Task: estimate the hybrid DFT (HSE06) result for CaCu2GeTe4 (space group I-42m) (remark: without LO-TO splitting).
Answer: ω_max(Γ) 236 cm-1

Q: What does DFT-LDA give for CdPSbSi (space group I212121)?
A: The computed minimum direct band gap is 0.452 eV.

Task: estimate the hybrid DFT (HSE06) result for Ge3O8Si (space group P-4) (ε_biax = -2.4% in the (001) plane).
Answer: lowest zone-center optical phonon frequency (negative if imaginary) 44.95 cm-1

Q: What does hybrid DFT (HSE06) give for Ta4AlSi (space group I422)?
A: The N(E) within ~0.2 eV of EF is 0.471 states/eV per atom, the VRH shear modulus G is 124.1 GPa, the polycrystalline Young's modulus (Hill) is 311.6 GPa, the C11 is 307.5 GPa, the C12 is 191.7 GPa and the C13 is 134.3 GPa.

Task: estimate the DFT (PBEsol) result for Lu3S2Te (space group P-3m1).
Answer: formation energy per atom -1.67 eV/atom

Q: What does SevenNet-l3i5 (machine-learned potential) give for Be3SeTe3Zn (space group R3m)?
A: The formation energy per atom is -0.45 eV/atom.

Q: What does MACE-MPA-0 (machine-learned potential) give for Mg2Pb3S3Se2 (space group R-3m) (ε_biax = -2% in the (10-10) plane) (remark: without LO-TO splitting)?
A: The ω_max(Γ) is 290 cm-1.

Task: estimate the DFT (PBEsol) result for AlNaSe4Si (space group I-4).
Answer: static εr 8.7

Q: What does DFT (r2SCAN) give for Ba3OSSe3Si (space group Cm)?
A: The ω_max(Γ) of the simulation cell is 884.1 cm-1 and the enthalpy of mixing ΔH_mix from the R3m end members Ba3SiS4O and Ba3SiSe4O is -3.412 meV per atom.

Q: What does mBEEF give for Al2BiP (space group I-42d) (remark: doubtful: it includes the strain energy of another functional's geometry)?
A: The formation energy per atom is -0.33 eV/atom.

Task: estimate the DFT (PBEsol) result for Be2Zn2STe3 (space group Pmm2) (remark: without LO-TO splitting).
Answer: ω_max(Γ) 516 cm-1

Q: What does hybrid DFT (HSE06) give for AlGa3N3Sb (space group Amm2)?
A: The computed band-gap energy is 0.00 eV.